Computed values

Calculations on ordered Cd0.2Zn0.8S0.2Se0.8 (100) in I-4m2, No. 119 (d_slab = 8.0 Å) with HSE06 yield a nearest-neighbor distance averaged over all atoms of 2.406 Å, a height difference between the highest and lowest nuclei in the film of 7.029 Å and a smallest interatomic separation of 2.295 Å. Calculations on Ti6MoCo5 (010) in Cmmm, No. 65 (d_slab = 12.5 Å) with r2SCAN yield a nearest-neighbor distance averaged over all atoms of 2.494 Å, a height difference between the highest and lowest nuclei in the film of 10.70 Å and a smallest interatomic separation of 2.358 Å. With HSE06, we obtain for La2Se3 (010) in P21/m, No. 11 (d_slab = 10.6 Å) a nearest-neighbor distance averaged over all atoms of 2.892 Å, a height difference between the highest and lowest nuclei in the film of 11.75 Å and a smallest interatomic separation of 2.756 Å. Calculations on the (110) surface of MgFeRhPt in F-43m (4.3 Å film) with r2SCAN yield a nearest-neighbor distance averaged over all atoms of 2.548 Å, a height difference between the highest and lowest nuclei in the film of 2.873 Å and a smallest interatomic separation of 2.475 Å. Calculations on the (110) surface of Zn2SnO4 in Cmmm (4.8 Å film) with HSE06 yield a nearest-neighbor distance averaged over all atoms of 1.928 Å, a height difference between the highest and lowest nuclei in the film of 3.018 Å and a smallest interatomic separation of 1.891 Å. Calculations on the (11-20) surface of CsScMnBr6 in P312 (13.6 Å film) with HSE06 yield a nearest-neighbor distance averaged over all atoms of 2.707 Å, a height difference between the highest and lowest nuclei in the film of 13.31 Å and a smallest interatomic separation of 2.436 Å. With PBEsol, we obtain for Ag5Se (10-10) in P-62m, No. 189 (d_slab = 17.5 Å) a nearest-neighbor distance averaged over all atoms of 2.774 Å, a height difference between the highest and lowest nuclei in the film of 16.84 Å and a smallest interatomic separation of 2.598 Å. With PBEsol, we obtain for a slab model of the (11-20) surface of LaY4Al2 (~8 Å thick, indexed on the ordered crystal's axes, outermost Al replaced by Ga) a nearest-neighbor distance averaged over all atoms of 3.022 Å, a vertical distance between the top and bottom atoms of 5.603 Å and a nearest-neighbour distance from a substitution site to the rest of the slab of 2.943 Å. With PBEsol, we obtain for Hf2CrSi2 (100) in P4/mbm, No. 127 (d_slab = 9.6 Å) a nearest-neighbor distance averaged over all atoms of 2.526 Å, a height difference between the highest and lowest nuclei in the film of 8.457 Å and a smallest interatomic separation of 2.405 Å. Calculations on the (001) surface of MgScNi in Cmcm (5.7 Å film) with r2SCAN yield a nearest-neighbor distance averaged over all atoms of 2.559 Å, a height difference between the highest and lowest nuclei in the film of 3.793 Å and a smallest interatomic separation of 2.477 Å. With HSE06, we obtain for the (11-20) surface of RaSb2O6 in P-31m (8.0 Å film) a nearest-neighbor distance averaged over all atoms of 2.015 Å, a height difference between the highest and lowest nuclei in the film of 7.525 Å and a smallest interatomic separation of 1.834 Å. Calculations on a (110) film of WIr3Co2 (about 8 Å thick (on the ordered crystal's own axes), with Ru for the outermost Co) with PBEsol yield a nearest-neighbor distance averaged over all atoms of 2.534 Å, a vertical distance between the top and bottom atoms of 6.551 Å and a nearest-neighbour distance from a substitution site to the rest of the slab of 2.474 Å.